Computed values

formula, system, functional, remark, ⁶⁷Zn quadrupolar coupling constant C_Q [MHz], electric-field-gradient (EFG) asymmetry η
a-InGaZnO4 (cooling rate 270 K/ps), "Zn atom (bonded to 4 O; 3.25 Å from the defect) at interstitial H (charge -1; as H on metal; nearest metals Zn at 1.6 Å, In at 1.9 Å, Zn at 2.9 Å, In at 3.1 Å and Ga at 3.2 Å)", DFT (r2SCAN), such values missed their lab check; a learned potential made the glass; usually not the lowest form at this charge, 32.7, 0.49